Calculated properties

Crystal; Symmetry; System; Method; Remark; Surface energy [J/m2]
(101) L10 NiFe surface; P4/mmm; slab thickness = 12.3 Å; SevenNet-0 (machine-learned potential); -; 1.80
Ta2VC3; I4/mmm; (110) surface, 6.6 Å film; LDA; doubtful: it includes the strain energy of another functional's geometry; 2.04